{"formula": "Cu", "sg": "Fm-3m", "case": "ordered alloy with Ir on 1 of 16 Cu sites, neutral Cu15Ir cell of symmetry Im-3m, in tension along [110], other stresses relaxed", "xc": "r²SCAN", "true tensile stress (at 1% tensile strain) [GPa]": 1.50, "true tensile stress (at 2.5% tensile strain) [GPa]": 3.34, "true tensile stress (at 5% tensile strain) [GPa]": 5.15, "true tensile stress (at 6.2% tensile strain) [GPa]": 5.60, "true tensile stress (at 7.5% tensile strain) [GPa]": 5.70, "true tensile stress (at 8.1% tensile strain) [GPa]": 5.61}